Computed values

compound	symmetry	case	functional	result
Zr2MnIr2NiAl2	P-4m2	substitutional Mo on the Zr site (Mo_{Zr}), on 1 of 8 sublattice sites	DFT (PBEsol)	electronic DOS in a window of about ±0.4 eV centered on the Fermi energy 0.497 states/eV per atom
HfPt4Se10	P-3m1	neutral Se vacancy (V_{Se}) (site 2 of 5), simulation box of 45 atoms	rVV10	electronic DOS in a window of about ±0.4 eV centered on the Fermi energy 0.269 states/eV per atom
La8SbP3Te4	R-3m	neutral La vacancy (V_{La}) (next to 2 P, 1 Sb and 3 Te), simulation box of 32 atoms	vdW-DF-cx	electronic DOS in a window of about ±0.4 eV centered on the Fermi energy 0.370 states/eV per atom
Zr2Ni2Sn	P42/mnm	neutral Ni vacancy (V_{Ni}), simulation box of 40 atoms	DFT (r2SCAN)	electronic DOS in a window of about ±0.4 eV centered on the Fermi energy 0.529 states/eV per atom
Ca2Pt4CuGe3	P-4m2	neutral Ca vacancy (V_{Ca}), simulation box of 30 atoms	r2SCAN+SOC	electronic DOS in a window of about ±0.4 eV centered on the Fermi energy 0.465 states/eV per atom
Mg3IrCu2	P-3m1	-	r2SCAN+SOC	electronic DOS in a window of about ±0.4 eV centered on the Fermi energy 0.305 states/eV per atom
PtPdCu6	P4/mmm	neutral antisite Pd on the Pt sublattice (Pd_{Pt}), simulation box of 32 atoms	DFT (r2SCAN)	electronic DOS in a window of about ±0.4 eV centered on the Fermi energy 0.374 states/eV per atom
Hf4Ti2PdSb	Pm	-	hybrid DFT (HSE06)	electronic DOS in a window of about ±0.4 eV centered on the Fermi energy 0.705 states/eV per atom; arithmetic mean of the Voigt and Reuss shear moduli 59.50 GPa; Young's modulus E in the Hill approximation 154.2 GPa; highest zone-center phonon frequency of the computed cell 310.8 cm-1; polycrystalline Poisson's ratio ν (Hill average) 0.295; polycrystalline longitudinal sound velocity 4.305 km/s
BaSrZn2Sn2	P-3m1	neutral Zn-on-Sn antisite, 24-atom cell	hybrid DFT (HSE06)	electronic DOS in a window of about ±0.4 eV centered on the Fermi energy 0.276 states/eV per atom
MgZrAuAg	F-43m	substitutional Hf on the Zr site (Hf_{Zr}), on 1 of 8 sublattice sites	DFT (PBEsol)	electronic DOS in a window of about ±0.4 eV centered on the Fermi energy 0.478 states/eV per atom
Ti8C4O3	C2/m	neutral C interstitial, 30-atom cell	DFT (PBEsol)	electronic DOS in a window of about ±0.4 eV centered on the Fermi energy 0.362 states/eV per atom
Ti3AlC	Pm-3m	V substituting for Ti, 1 in 24	DFT (PBEsol)	electronic DOS in a window of about ±0.4 eV centered on the Fermi energy 0.700 states/eV per atom